transition-state theory on r2SCAN+rVV10 run on isolated Na adatom on siloxane-terminated α-quartz SiO2(0001) (remark: this method missed its lab check on barriers; the search for paths was incomplete; a saddle lies slightly off the traced path; the prefactor is assumed, and may be tenfold off; only a scale, as the barrier is under 3 kT) finished: adatom hop rate per path along the easy diffusion direction at 100 °C = 6.7e+11 s⁻¹, adatom hop rate per path along the easy diffusion direction at 250 °C = 1.9e+12 s⁻¹, adatom hop rate per path along the easy diffusion direction at 400 °C = 3.6e+12 s⁻¹
transition-state theory on RPBE with PBEsol's prefactor run on lone Mo adatom on two epitaxial Ti monolayers strained to the in-plane lattice of the underlying Ta(110) (remark: not checked against measurements; the added element's arrangement is assumed) finished: adatom hop rate per path along the easy diffusion direction at 25 °C = 1.7e+08 s⁻¹, adatom hop rate per path along the easy diffusion direction at 100 °C = 1.3e+09 s⁻¹, adatom hop rate per path along the easy diffusion direction at 250 °C = 1.3e+10 s⁻¹, adatom hop rate per path along the easy diffusion direction at 400 °C = 4.7e+10 s⁻¹
transition-state theory on r2SCAN+rVV10 with PBEsol's prefactor run on isolated Bi adatom on Pd(100) (remark: this method missed its lab check on barriers; the slab's magnetism may be an artefact) finished: adatom hop rate per path along the easy diffusion direction at 25 °C = 9.1e-06 s⁻¹, adatom hop rate per path along the easy diffusion direction at 100 °C = 0.028 s⁻¹, adatom hop rate per path along the easy diffusion direction at 250 °C = 260 s⁻¹, adatom hop rate per path along the easy diffusion direction at 400 °C = 42000 s⁻¹
transition-state theory on RPBE with r2SCAN+rVV10's prefactor run on lone Al adatom on an Ag-doped Al(111) surface (1/4 of top-layer sites substituted) (remark: not checked against measurements; the added element's arrangement is assumed) finished: adatom hop rate per path along the easy diffusion direction at 25 °C = 2.4e+08 s⁻¹, adatom hop rate per path along the easy diffusion direction at 100 °C = 1.8e+09 s⁻¹, adatom hop rate per path along the easy diffusion direction at 250 °C = 1.7e+10 s⁻¹, adatom hop rate per path along the easy diffusion direction at 400 °C = 5.9e+10 s⁻¹
transition-state theory on RPBE with r2SCAN+rVV10's prefactor run on a single Mg adatom on Ir(111) (remark: the same calculation in r2SCAN+rVV10 missed its lab check on barriers; only a scale, as the barrier is under 3 kT) finished: adatom hop rate per path along the easy diffusion direction at 250 °C = 2.7e+11 s⁻¹, adatom hop rate per path along the easy diffusion direction at 400 °C = 4.6e+11 s⁻¹
transition-state theory on PBEsol with r2SCAN+rVV10's prefactor run on isolated Pb adatom on Pt(111) (remark: the same calculation in r2SCAN+rVV10 missed its lab check on barriers; only a scale, as the barrier is under 3 kT) finished: adatom hop rate per path along the easy diffusion direction at 250 °C = 5.9e+10 s⁻¹, adatom hop rate per path along the easy diffusion direction at 400 °C = 1.1e+11 s⁻¹
transition-state theory on RPBE with r2SCAN+rVV10's prefactor run on isolated Os adatom on Cu(111) (remark: the same calculation in r2SCAN+rVV10 missed its lab check on barriers; only a scale, as the barrier is under 3 kT) finished: adatom hop rate per path along the easy diffusion direction at 25 °C = 3.4e+11 s⁻¹, adatom hop rate per path along the easy diffusion direction at 100 °C = 4.5e+11 s⁻¹, adatom hop rate per path along the easy diffusion direction at 250 °C = 6.3e+11 s⁻¹, adatom hop rate per path along the easy diffusion direction at 400 °C = 7.6e+11 s⁻¹
transition-state theory on r2SCAN+rVV10 run on Ag single adatom on anatase TiO2 (101), no adsorbates (remark: this method missed its lab check on barriers; a lower route may have been missed) finished: adatom hop rate per path along the easy diffusion direction at 25 °C = 0.53 s⁻¹, adatom hop rate per path along the easy diffusion direction at 100 °C = 240 s⁻¹, adatom hop rate per path along the easy diffusion direction at 250 °C = 260000 s⁻¹, adatom hop rate per path along the easy diffusion direction at 400 °C = 1.3e+07 s⁻¹
transition-state theory on PBEsol with r2SCAN+rVV10's prefactor run on In adatom on single-layer 1T-HfS2 (remark: the same calculation in r2SCAN+rVV10 missed its lab check on barriers) finished: adatom hop rate per path along the easy diffusion direction at 25 °C = 7.2e+09 s⁻¹, adatom hop rate per path along the easy diffusion direction at 100 °C = 2e+10 s⁻¹
transition-state theory on rev-vdW-DF2 run on Os/W2N(001) (single adatom, clean surface, tetragonal β-Mo2N structure type) (remark: the same calculation in r2SCAN+rVV10 missed its lab check on barriers; the adatom is metastable, as it's lower once it enters or rearranges the surface; the surface is metastable, as it has a lower form) finished: adatom hop rate per path along the easy diffusion direction at 25 °C = 4.4e-13 s⁻¹, adatom hop rate per path along the easy diffusion direction at 100 °C = 3.5e-08 s⁻¹, adatom hop rate per path along the easy diffusion direction at 250 °C = 0.014 s⁻¹, adatom hop rate per path along the easy diffusion direction at 400 °C = 17 s⁻¹